According to PW91, ScTiO₃ (R3̄c) has a density of electronic states g(E) within roughly 0.2 eV on either side of the Fermi level of 0.423 states/eV per atom, a spin polarization near the Fermi level of 92.50 % and a highest spin magnetic moment among all atomic sites of 0.769 Bohr magnetons.
At the PBEsol level, DyMn₂Si₂ (I4/mmm) shows a density of electronic states g(E) within roughly 0.2 eV on either side of the Fermi level of 1.693 states/eV per atom, a spin polarization near the Fermi level of -72.32 % and a highest spin magnetic moment among all atomic sites of 4.757 Bohr magnetons.
At the PBE level, L10 NiZn (biaxially strained by -1.6% in the (001) plane) shows a density of electronic states g(E) within roughly 0.2 eV on either side of the Fermi level of 0.335 states/eV per atom, an avg. Fermi velocity v_F of 7.037 10⁵ m/s, a strain-induced change in total energy of 2.282 meV/atom and a mean in-plane normal stress in the tension-positive convention of -1.871 GPa.
According to PBEsol, Sr2TiNbO6 (Fm-3m) has a density of electronic states g(E) within roughly 0.2 eV on either side of the Fermi level of 0.203 states/eV per atom.